DFT (PBEsol) gives Nb<sub>2</sub>CoSb (space group P2<sub>1</sub>/m, monoclinic) a near-Fermi-level density of states (DOS, window half-width ≈ 0.2 eV) of 0.845 states/eV per atom, a spin polarization near the Fermi level of 13.58 %, a modulus of rigidity (Hill average) of 61.69 GPa, a Young's modulus (Voigt–Reuss–Hill average) of 165.1 GPa, a maximum local spin moment of 0.515 μ_B and a ν<sub>H</sub> of 0.338.

HSE06+BSE gives CaZrTi<sub>2</sub>O<sub>7</sub> (space group C2, monoclinic) a binding energy E<sub>b</sub> of the lowest-energy direct exciton of 1.091 eV, an energy of the first bright exciton of 4.510 eV and a 589 nm refractive index with excitonic contributions included of 2.156.

DD-RSH-CAM gives C<sub>8</sub>O<sub>4</sub>Se<sub>2</sub> (space group Pnnm, orthorhombic) a calculated minimum direct energy gap of 3.326 eV.

DFT (PBEsol) gives Ca<sub>3</sub>Ga<sub>3</sub>Si<sub>2</sub>TaO<sub>14</sub> (space group P321, trigonal) a calculated minimum direct energy gap of 4.095 eV.